Calculated properties

| Formula | Symmetry | Method | Remark | Energy relative to the P21/c phase [meV per atom] |
|---|---|---|---|---|
| rutile HfO2 | - | MS2 | doubtful: it includes the strain energy of another functional's geometry | 51.76 |
| cubic Sr2CaWO6 | - | GGA-PBE | doubtful: it includes the strain energy of another functional's geometry | 58.71 |
| alpha-WO3 | No. 129 | PET-OMat-S (machine-learned potential) | doubtful | -0.56 |
| ZrSe2 | No. 141 | r²SCAN | - | 37.55 |
| SbNbO4 | No. 52 | PET-OMAD-S+D3(BJ) (machine-learned potential) | - | -25.73 |
| Bi2O3 | No. 164 | MACE-MPA-0 (machine-learned potential) | - | 55.75 |
| orthorhombic ZnGeN2 | No. 33 | WC | doubtful: it includes the strain energy of another functional's geometry | -79.26 |
| MoO3-II | No. 11 | PET-OMAD-S (machine-learned potential) | doubtful: it includes the strain energy of another functional's geometry | 41.18 |